DFT results

crystal; space group; case; functional; remark; result
x = 1.75 composition of a-SiOₓ modeled by Si40O70; -; one HF molecule, lowest-energy site in one cell, centered 2.61 Å from the nearest atom of the pristine glass, shortest contact H–O 1.67 Å; PBE0-D3(BJ) on r2SCAN+rVV10 geometries; "not checked against measurements; the glass is a bond-switching model"; insertion energy (from the gas phase, negative when bound) -0.54 eV
hexagonal NbN (niobium nitride); No. 187; bound Cl–vacancy pair, with the vacancy on the Nb site,, Cl neighboring 6 N and 8 Nb, vacancy creation included, reference states: Cl2(g) for added Cl, elemental niobium for removed Nb; RPBE on rescaled r2SCAN geometries; not checked against measurements; "solution energy without ZPE correction 6.58 eV; energy of solution corrected for zero-point vibrations using r2SCAN frequencies 6.61 eV"
VSi2; P6222; O trapped at a vacancy of Si, O next to 1 Si and 2 V, including the vacancy's formation, O taken from H2O with release of H2, removed Si referred to the pure element; RPBE on rescaled r2SCAN geometries; not checked against measurements; "solution energy without ZPE correction 3.16 eV; energy of solution corrected for zero-point vibrations using r2SCAN frequencies 2.96 eV"
hexagonal Ti5Si3 (pentatitanium trisilicide); No. 193; K-for-Si substitution, chemical potentials bounded by the elemental phases or spontaneous vacancy formation, competing compounds not considered; RPBE on r2SCAN geometries; not checked against measurements; "solution energy of K under Ti-rich conditions, relative to bulk K 6.11 eV; solution energy of K under Si-rich conditions, relative to bulk K 8.11 eV"
Ta2N; P-31m; V on Ta's site; optB86b-vdW on r2SCAN geometries; not checked against measurements; V impurity formation energy, referenced to bulk V and bulk Ta 0.21 eV
cubic Ni3Si (trinickel silicide); No. 221; Mo-for-Ni substitution, chemical potentials bounded by the elemental phases or spontaneous vacancy formation, competing compounds not considered; PBEsol on r2SCAN geometries; not checked against measurements; "solution energy of Mo under Ni-rich conditions, relative to bulk Mo 1.71 eV; solution energy of Mo under Si-rich conditions, relative to bulk Mo 1.01 eV"
a-GeSe2; -; one NH3 molecule, lowest-energy site in one cell, centered 2.51 Å from the nearest atom of the pristine glass, shortest contact N–Se 2.71 Å; r2SCAN+rVV10; "not checked against measurements; a learned potential made the glass; counted from a lower form of the glass"; "insertion energy (from the gas phase, negative when bound) -0.67 eV; ZPE correction to the solution energy 0.07 eV"
Ag; Fm-3m; Cl trapped at a vacancy, Cl next to 12 Ag, including the vacancy's formation, Cl taken from Cl2 gas; r2SCAN+rVV10 on rescaled r2SCAN geometries; not checked against measurements; "solution energy without ZPE correction -0.15 eV; energy of solution corrected for zero-point vibrations using r2SCAN frequencies -0.14 eV"
additional bismuth atom in the amorphous Ta75Si25 matrix; -; relaxation started from the biggest holes in the network, averaged over sites; PBEsol on r2SCAN geometries; "not checked against measurements; a learned potential made the glass"; formation energy in the Bi-rich limit (bulk Bi reference) 2.65 eV
trigonal Ta2C (tantalum hemicarbide); No. 164; Sb-for-Ta substitution, chemical potentials bounded by the elemental phases or spontaneous vacancy formation, competing compounds not considered; PBEsol on r2SCAN geometries; not checked against measurements; "solution energy of Sb under Ta-rich conditions, relative to bulk Sb 3.76 eV; solution energy of Sb under C-rich conditions, relative to bulk Sb 2.76 eV"
cubic RuAl (ruthenium aluminide); No. 221; Cd-for-Ru substitution; PBEsol on r2SCAN geometries; not checked against measurements; Cd impurity formation energy, referenced to bulk Cd and bulk Ru 0.97 eV
cubic IrAl; No. 221; bound Br–vacancy pair, with the vacancy on the Ir site,, Br coordinated by 8 Al and 5 Ir, vacancy formation energy included, Br from HBr releasing H2, removed Ir referenced to elemental Ir; r2SCAN; "not checked against measurements; the real crystal is probably full of vacancies, unlike this ideal one"; "solution energy without ZPE correction 6.95 eV; ZPE-corrected solution energy 6.94 eV"
hexagonal TiB2 (titanium diboride); No. 191; Os-for-B substitution, chemical potentials bounded by the elemental phases or spontaneous vacancy formation, competing compounds not considered; PBEsol on r2SCAN geometries; "not checked against measurements; may not be converged with the cell's size"; "solution energy of Os under Ti-rich conditions, relative to bulk Os 6.77 eV; solution energy of Os under B-rich conditions, relative to bulk Os 8.46 eV"
hexagonal ZrB2 (zirconium diboride); No. 191; Y-for-Zr substitution; r2SCAN; "not checked against measurements; may not be converged with the cell's size"; Y impurity formation energy, referenced to bulk Y and bulk Zr 1.17 eV
Mo2C; Pbcn; Ga on C's site; RPBE on r2SCAN geometries; not checked against measurements; defect formation energy of dissolved Ga, carbon chemical potential from diamond, Ga from its bulk 4.57 eV
tetragonal W2N (ditungsten nitride); No. 141; Hf-for-W substitution; RPBE on r2SCAN geometries; "not checked against measurements; the host's order may not be its lowest"; Hf impurity formation energy, referenced to bulk Hf and bulk W -2.14 eV
orthorhombic TiSi (titanium monosilicide); No. 62; Y-for-Si substitution, chemical potentials bounded by the elemental phases or spontaneous vacancy formation, competing compounds not considered; PBEsol on r2SCAN geometries; not checked against measurements; "solution energy of Y under Ti-rich conditions, relative to bulk Y 2.89 eV; solution energy of Y under Si-rich conditions, relative to bulk Y 4.60 eV"
hexagonal Ti2AlN; No. 194; bound Cl–vacancy pair, with the vacancy on the Al site,, Al vacancy creation plus Cl insertion beside 3 Ti, chemical potentials set by Cl2 gas and pure aluminum; r2SCAN+rVV10 on rescaled r2SCAN geometries; not checked against measurements; "solution energy without ZPE correction 1.39 eV; energy of solution corrected for zero-point vibrations using r2SCAN frequencies 1.42 eV"
additional rhodium atom in the amorphous Al2SiO5 matrix; -; net charge +1, Fermi energy at midgap, cell average over ground-state sites; r2SCAN+rVV10 on r2SCAN geometries; "not checked against measurements; a learned potential made the glass"; "formation energy in the Rh-rich limit (bulk Rh reference) 2.69 eV; E_sol vs. isolated Rh atom -3.09 eV"
Ni2Si; Pnma; Ag on Ni's site, the lowest of the inequivalent sites, rich limits set by the pure elements or spontaneous vacancies, ignoring other compounds; RPBE on r2SCAN geometries; not checked against measurements; "solution energy of Ag under Ni-rich conditions, relative to bulk Ag 1.89 eV; solution energy of Ag under Si-rich conditions, relative to bulk Ag 1.12 eV"
hexagonal Ta5N6; No. 193; Bi interstitial; PBEsol on r2SCAN geometries; "not checked against measurements; it pushes an atom of Ta off its site"; Bi defect formation energy (reference: elemental bulk Bi) 7.59 eV
Ta4N3; I4/mmm; interstitial W, vacancy-ordered rock-salt structure; PBEsol on r2SCAN geometries; not checked against measurements; W defect formation energy (reference: elemental bulk W) 8.99 eV
an extra La atom in amorphous ZrSiO4; -; charge +2, Fermi level at mid-gap, mean over cells' lowest sites; r2SCAN+rVV10 on r2SCAN geometries; "not checked against measurements; a learned potential made the glass; charge or spin leaves the guest in some cells"; "formation energy in the La-rich limit (bulk La reference) -5.28 eV; E_sol vs. isolated La atom -9.50 eV"
RuSi; Pm-3m; Re on Ru's site, rich limits set by the pure elements or spontaneous vacancies, ignoring other compounds; RPBE on r2SCAN geometries; not checked against measurements; "solution energy of Re under Ru-rich conditions, relative to bulk Re -0.03 eV; solution energy of Re under Si-rich conditions, relative to bulk Re -0.50 eV"